DFT results

Within a mean-field microkinetic model on rev-vdW-DF2 (worse than guessing on published processes), three-step thermal ALD of Rh on the Rh(111) surface with sequential [RhCl(CO)$_2$]2, NH$_3$ and H$_2$ exposures (doses: 10 Pa for 2 s then 100 Pa for 10 s then 100 Pa for 10 s, with 5 s purges) (remark: this model missed its lab check; the model has no sink for the precursor's carbon, so any that stays limits growth; self-limited growth) is found to have a net Rh GPC at 100 °C of 0.24 atoms/nm² and a net Rh GPC at 200 °C of 4.5 atoms/nm².